r²SCAN+rVV10 run on a-SiN:H with 20 at.% H (Si44N62H26 model), reaction Si-N + NH3 → Si-NH2 + H-N of one molecule with one Si-N bond, at one 1.78 Å bond picked for a low transition state, with the attacked Si bonded to 1 H and 3 N, and the leaving N to 3 Si at angles of 107° and 120° to the bond (remark: not checked against measurements; the glass is a bond-switching model) finished: energy of the molecule beside the bond before it reacts (relative to the free gas and the empty glass) = 0.27 eV
r²SCAN+rVV10 run on amorphous HfO2 network, reaction Hf-O + NH3 → Hf-NH2 + H-O of one molecule with one Hf-O bond, at one 1.92 Å bond picked for a low transition state and for a low product, with the attacked Hf bonded to 7 O, and the leaving O to 2 Hf at an angle of 113° to the bond (remark: not checked against measurements; a learned potential made the glass; other bonds change too; the search is unsure in glasses with a metal) finished: energy of the molecule beside the bond before it reacts (relative to the free gas and the empty glass) = -0.69 eV
r²SCAN+rVV10 run on amorphous Hf2Si2O5N2 network, reaction Hf-O + H2O → Hf-OH + H-O of one molecule with one Hf-O bond, at one 1.89 Å bond picked as typical, with the attacked Hf bonded to 3 O and 2 N, and the leaving O to 1 Si and 1 Hf at an angle of 157° to the bond (remark: not checked against measurements; a learned potential made the glass; the search is unsure in glasses with a metal) finished: energy of the molecule beside the bond before it reacts (relative to the free gas and the empty glass) = -0.54 eV
r²SCAN+rVV10 run on amorphous Si2N2O, reaction Si-N + NH3 → Si-NH2 + H-N of one molecule with one Si-N bond, at one 1.76 Å bond picked for a low transition state, with the attacked Si bonded to 2 O and 2 N, and the leaving N to 3 Si at angles of 116° and 130° to the bond (remark: not checked against measurements; a learned potential made the glass) finished: energy of the molecule beside the bond before it reacts (relative to the free gas and the empty glass) = -0.17 eV
rev-vdW-DF2 on r²SCAN+rVV10 geometries run on amorphous Al2O3 network, reaction Al-O + NH3 → Al-NH2 + H-O of one molecule with one Al-O bond, at one 1.77 Å bond picked as typical, with the attacked Al bonded to 4 O, and the leaving O to 3 Al at angles of 115° and 118° to the bond (remark: not checked against measurements; a learned potential made the glass; other bonds change too; the search is unsure in glasses with a metal) finished: energy of the molecule beside the bond before it reacts (relative to the free gas and the empty glass) = 1.19 eV
r²SCAN on r²SCAN+rVV10 geometries run on H-free amorphous silicon oxycarbide with 9 at.% C (Si42C10O64 model), reaction Si-C + H2 → Si-H + H-C of one molecule with one Si-C bond, at one 1.89 Å bond picked as typical, with the attacked Si bonded to 3 O and 1 C, and the leaving C to 4 Si at angles of 107°, 114° and 117° to the bond (remark: not checked against measurements; the glass is a bond-switching model) finished: energy of the molecule beside the bond before it reacts (relative to the free gas and the empty glass) = -0.04 eV
rev-vdW-DF2 on r²SCAN+rVV10 geometries run on phosphosilicate glass with one P to eight Si (modelled as Si32P4O74), reaction P-O + H2O → P-OH + H-O of one molecule with one P-O bond, at one 1.54 Å bond picked as typical, with the attacked P bonded to 4 O, and the leaving O to 1 P and 1 Si at an angle of 157° to the bond (remark: not checked against measurements; the glass is a bond-switching model; other bonds change too) finished: energy of the molecule beside the bond before it reacts (relative to the free gas and the empty glass) = 0.35 eV
rev-vdW-DF2 on r²SCAN+rVV10 geometries run on organosilicate glass (SiCOH) with one methyl group to each Si (modelled as Si22C22O33H66), reaction Si-O + HF → Si-F + H-O of one molecule with one Si-O bond, at one 1.64 Å bond picked for a low transition state, with the attacked Si bonded to 2 O and 2 C, and the leaving O to 2 Si at an angle of 137° to the bond (remark: not checked against measurements; the glass is a bond-switching model) finished: energy of the molecule beside the bond before it reacts (relative to the free gas and the empty glass) = -0.46 eV
PBE0-D3(BJ) on r²SCAN+rVV10 geometries run on BPSG (Si28B6P4O75 model, Si:B:P = 14:3:2), reaction B-O + NH3 → B-NH2 + H-O of one molecule with one B-O bond, at one 1.38 Å bond picked for a low transition state, with the attacked B bonded to 3 O, and the leaving O to 1 B and 1 P at an angle of 140° to the bond (remark: not checked against measurements; the glass is a bond-switching model) finished: energy of the molecule beside the bond before it reacts (relative to the free gas and the empty glass) = -0.89 eV
rev-vdW-DF2 on r²SCAN+rVV10 geometries run on amorphous Si36N22C28H54 (SiCN:H, [H] = 39 at.%), reaction Si-H + CH3OH → Si-OCH3 + H2 of one molecule with one Si-H bond, at one 1.49 Å bond picked for a low transition state, with the attacked Si bonded to 1 H, 2 N and 1 C, and the leaving H to 1 Si (remark: not checked against measurements; the glass is a bond-switching model) finished: energy of the molecule beside the bond before it reacts (relative to the free gas and the empty glass) = -0.58 eV
r²SCAN+rVV10 run on silicon-rich hydrogenated amorphous silicon nitride (SiN:H) with 13% H (modelled as Si52N56H16), reaction Si-Si + H2O → Si-OH + H-Si of one molecule with one Si-Si bond, at one 2.26 Å bond picked for a low transition state, with the attacked Si bonded to 3 N and 1 Si, and the leaving Si to 3 N and 1 Si at angles of 96°, 109° and 122° to the bond (remark: not checked against measurements; the glass is a bond-switching model) finished: energy of the molecule beside the bond before it reacts (relative to the free gas and the empty glass) = -0.62 eV
r²SCAN+rVV10 run on SiOCN glass (H atomic fraction 11%, model stoichiometry Si40O40N18C10H14), reaction Si-O + H2 → Si-H + H-O of one molecule with one Si-O bond, at one 1.67 Å bond picked for a low transition state, with the attacked Si bonded to 3 O and 1 C, and the leaving O to 2 Si at an angle of 158° to the bond (remark: not checked against measurements; the glass is a bond-switching model) finished: energy of the molecule beside the bond before it reacts (relative to the free gas and the empty glass) = -0.13 eV
rev-vdW-DF2 on r²SCAN+rVV10 geometries run on compacted amorphous SiO2, reaction Si-O + H2O → Si-OH + H-O of one molecule with one Si-O bond, at one 1.64 Å bond picked for a low product, with the attacked Si bonded to 4 O, and the leaving O to 2 Si at an angle of 123° to the bond (remark: not checked against measurements; the glass is a bond-switching model) finished: energy of the molecule beside the bond before it reacts (relative to the free gas and the empty glass) = 0.06 eV
PBE0-D3(BJ) on r²SCAN+rVV10 geometries run on porous organosilicate glass (SiCOH) with two methyl groups to three Si (modelled as Si27C18O45H54), reaction Si-O + H2 → Si-H + H-O of one molecule with one Si-O bond, at one 1.61 Å bond picked as typical, with the attacked Si bonded to 4 O, and the leaving O to 2 Si at an angle of 143° to the bond (remark: not checked against measurements; the glass is a bond-switching model) finished: energy of the molecule beside the bond before it reacts (relative to the free gas and the empty glass) = -0.09 eV
r²SCAN on r²SCAN+rVV10 geometries run on amorphous MgSiO3 network, reaction Si-O + NH3 → Si-NH2 + H-O of one molecule with one Si-O bond, at one 1.62 Å bond picked as typical, with the attacked Si bonded to 4 O, and the leaving O to 1 Si and 3 Mg at angles of 80°, 128° and 139° to the bond (remark: not checked against measurements; a learned potential made the glass; other bonds change too; the search is unsure in glasses with a metal; counted from a lower form of the glass) finished: energy of the molecule beside the bond before it reacts (relative to the free gas and the empty glass) = 1.19 eV
PBE0-D3(BJ) on r²SCAN+rVV10 geometries run on SiBCN glass (H atomic fraction 8%, model stoichiometry Si28B24N54C8H10), reaction B-C + H2O → B-OH + H-C of one molecule with one B-C bond, at one 1.55 Å bond picked as typical, with the attacked B bonded to 2 N and 1 C, and the leaving C to 2 B and 2 Si at angles of 99°, 111° and 118° to the bond (remark: not checked against measurements; the glass is a bond-switching model; this glass's gap and easiest reactions may be those of defects) finished: energy of the molecule beside the bond before it reacts (relative to the free gas and the empty glass) = -0.58 eV